Calculated properties

At the a collision-limit estimate on r²SCAN-D4//PBE0-D3(BJ) with Lindemann falloff level, the gas-phase reaction NiF2 → NiF + F (remark: not checked against measurements; the program warned about an electronic state) shows a log10 of the upper limit to the rate constant in s⁻¹ at 300 °C in 100 Pa of N2 of -35.3. According to a collision-limit estimate on PBE0-D3(BJ) with Lindemann falloff, the gas-phase reaction WO2Br → WOBr + O (remark: not checked against measurements) has a log10 of the upper limit to the rate constant in s⁻¹ at 300 °C in 100 Pa of N2 of -45.8. At the a collision-limit estimate on ωB97M(2)//PBE0-D3(BJ) with Lindemann falloff level, the gas-phase reaction tmeda → 2 CH3N(CH2)CH3 (tmeda: tetramethylethylenediamine) (remark: not checked against measurements) shows a log10 of the upper limit to the rate constant in s⁻¹ at 300 °C in 100 Pa of N2 of -6.6. At the transition-state theory on ωB97M(2)//PBE0-D3(BJ) with Lindemann falloff level, the gas-phase reaction SiH3N(C(CH3)(NCH3))(CH3) → HMe-amd + SiH2 (HMe-amd: N,N'-dimethylacetamidine) (remark: the same calculation in ωB97M-V missed its lab check on main-group rates; the saddle lies below the separated products) shows a log10 of the upper limit to the rate constant in s⁻¹ at 300 °C in 100 Pa of N2 of -6.8. According to a collision-limit estimate on ωB97M(2)//PBE0-D3(BJ) with Lindemann falloff, the gas-phase reaction Al(N(CH3)2)2(hfac) → Al(N(CH3)2)2 + hfac (hfac: hexafluoroacetylacetonate) (remark: not checked against measurements) has a log10 of the upper limit to the rate constant in s⁻¹ at 300 °C in 100 Pa of N2 of -30.1. According to a collision-limit estimate on CCSD(T)//PBE0-D3(BJ) with Lindemann falloff, the gas-phase reaction Al(CH3CH(CH2)CH3)2(CH3O) → Al(CH3CH(CH2)CH3)2 + CH3O (remark: not checked against measurements) has a log10 of the upper limit to the rate constant in s⁻¹ at 300 °C in 100 Pa of N2 of -25.9. At the a collision-limit estimate on CCSD(T)//PBE0-D3(BJ) with Lindemann falloff level, the gas-phase reaction Ir(EtCp)(CO)2 → Ir(EtCp)(CO) + CO (remark: not checked against measurements; a ground state's spin is unsure; the products need a change of spin) shows a log10 of the upper limit to the rate constant in s⁻¹ at 300 °C in 100 Pa of N2 of -6.9. According to a collision-limit estimate on CCSD(T)//PBE0-D3(BJ) with Lindemann falloff, the gas-phase reaction Al(C2H5)Cl2 → AlCl2 + C2H5 (remark: not checked against measurements) has a log10 of the upper limit to the rate constant in s⁻¹ at 300 °C in 100 Pa of N2 of -10.5. According to a collision-limit estimate on ωB97M-V//PBE0-D3(BJ) with Lindemann falloff, the gas-phase reaction Hdmpd → dmpd + H (Hdmpd: 2,4-dimethyl-1,3-pentadiene, dmpd: 2,4-dimethylpentadienyl) (remark: not checked against measurements) has a log10 of the upper limit to the rate constant in s⁻¹ at 300 °C in 100 Pa of N2 of -16.0. At the a collision-limit estimate on CCSD(T)//PBE0-D3(BJ) with Lindemann falloff level, the gas-phase reaction MoOBr2 → MoOBr + Br (remark: not checked against measurements) shows a log10 of the upper limit to the rate constant in s⁻¹ at 300 °C in 100 Pa of N2 of -19.7. At the a collision-limit estimate on PBE0-D3(BJ) with Lindemann falloff level, the gas-phase reaction WO2F → WOF + O (remark: not checked against measurements) shows a log10 of the upper limit to the rate constant in s⁻¹ at 300 °C in 100 Pa of N2 of -46.3. According to a collision-limit estimate on CCSD(T)//PBE0-D3(BJ) with Lindemann falloff, the gas-phase reaction WO2F2 → WOF2 + O (remark: not checked against measurements; the products need a change of spin) has a log10 of the upper limit to the rate constant in s⁻¹ at 300 °C in 100 Pa of N2 of -44.4.